First-principles data

Compound, Case, Theory, Remark, Result
B- and P-doped silica glass with B:P:Si = 3:2:14 (simulated as Si28B6P4O75), "reaction B-O + H2 → B-H + H-O of one molecule with one B-O bond, at one 1.37 Å bond picked for a low transition state, with the attacked B bonded to 3 O, and the leaving O to 1 B and 1 Si at an angle of 129° to the bond, before the molecule comes", r2SCAN+rVV10, the glass is a bond-switching model, net charge on the attacked B by Bader partitioning 2.43 e; net atomic charge of the leaving O from Bader analysis -1.61 e
borosilicate glass with a 4:15 molar ratio of boron to silicon (model composition Si30B8O72), "reaction B-O + NH3 → B-NH2 + H-O of one molecule with one B-O bond, at one 1.36 Å bond picked for a low transition state, with the attacked B bonded to 3 O, and the leaving O to 1 B and 1 Si at an angle of 141° to the bond, with the molecule beside it, before it reacts", r2SCAN+rVV10, the glass is a bond-switching model, net charge on the attacked B by Bader partitioning 2.44 e; net atomic charge of the leaving O from Bader analysis -1.64 e; net Bader charge on the reacting molecule's N -1.34 e; Bader charge of the transferred hydrogen 0.48 e